Calculated properties

clean TiN(100), reaction C4H9S* → C4H9* + S* at a full inhibitor layer of butanethiol (bound by BuSH → C4H9S* + ½ H2; 5.6 per nm²), 1.78 nm² supercell
functional: r2SCAN+rVV10
d$_{TS}$(S–C) of the bond cleaved in the reaction: 2.91 Å
minimum possible magnitude of the transition state's imaginary frequency: 451 cm⁻¹

bare Cu(111), reaction C2H5S* → C2H5* + S* at a full inhibitor layer of ethanethiol (bound by EtSH → C2H5S* + ½ H2; 6.1 per nm²), 1.48 nm² cell
functional: r2SCAN+rVV10
remark: a surface atom is also pulled from its site
d$_{TS}$(S–C) of the bond cleaved in the reaction: 2.30 Å
minimum possible magnitude of the transition state's imaginary frequency: 279 cm⁻¹